DFT results

PBEsol run on otherwise H-covered Si(110), band of the symmetric Ge-H stretch of GeH3 bonded to Si (one mode per cell) at the reacting site before the step GeH3* → GeH* + H2(g) (at two bonded surface atoms (Si-GeH3 and Si-H)), 1.3 nm² cell finished: ⟨d⟩ of the stretching bonds = 1.539 Å
rev-vdW-DF2 run on α-cristobalite SiO2(101) surface with 4.9 single silanol groups per nm², band of the C-H stretch of CH2 bonded to C and N (the higher in wavenumber of 2 such; one mode per cell) at the reacting site after the step O-H* + Hf(NEtMe)4 → O-Hf(NEtMe)3* + HNEtMe, 1.6 nm² supercell (remark: the product may have lower forms) finished: ⟨d⟩ of the stretching bonds = 1.106 Å
r2SCAN+rVV10 run on adsorbate-free (-111) face of monoclinic-phase HfO2, band of the Mo-O stretch of O bonded to two Hf and Mo (one mode per cell) at the reacting site after the step MoO2Cl2 → MoO2Cl* + Cl*, 1.3 nm² supercell (remark: the product may have lower forms) finished: ⟨d⟩ of the stretching bonds = 1.846 Å, Cartesian IFC between the bonded atoms in the bond direction = 21.4 eV/Å², contrib. of named motion to band = 79 %
PBEsol run on clean Ge(001)-2×1, band of the Si-H stretch of SiH3 bonded to Si (the higher in wavenumber of 2 such; one mode per cell) at the reacting site after the step Si2H6(g) → Si2H5* + H* (at neighbouring atoms of two dimers in one row (bare Ge and bare Ge)), 2.6 nm² cell (remark: the product may have lower forms) finished: ⟨d⟩ of the stretching bonds = 1.502 Å
r2SCAN+rVV10 run on (0001) surface of β-Si3N4 bearing 6.0 NH2 and 6.0 NH per square nanometer, band of the symmetric N-C stretch of CH3 bonded to N (mixed with the rock of CH3 bonded to N; one mode per cell) at the reacting site after the step N-H* + SiMe2(NMe2)2 → N-SiMe2(NMe2)* + HNMe2, 1.5 nm² supercell (remark: the product may have lower forms) finished: ⟨d⟩ of the stretching bonds = 1.452 Å, Cartesian IFC between the bonded atoms in the bond direction = 20.6 eV/Å², contrib. of named motion to band = 43 %
r2SCAN+rVV10 run on surface-hydroxylated α-Al2O3(0001) with bridge-bonded OH at an areal density of 15.3 nm⁻², band of the Si-N stretch of N bonded to two C and Si (one mode per cell) at the reacting site after the step O-H* + SiMe2(NMe2)2 → O-SiMe2(NMe2)* + HNMe2, 1.4 nm² supercell (remark: the product may have lower forms) finished: ⟨d⟩ of the stretching bonds = 1.760 Å, Cartesian IFC between the bonded atoms in the bond direction = 16.2 eV/Å², contrib. of named motion to band = 22 %